First-principles data

PBEsol+DMFT gives orthorhombic TiMnIrNi (Pmmm) (remark: not the ground state) a highest long-lived on-site d-electron moment in the paramagnetic (PM) phase of 3.254 μ_B and a maximum instantaneous local moment of a d shell of 3.478 μ_B.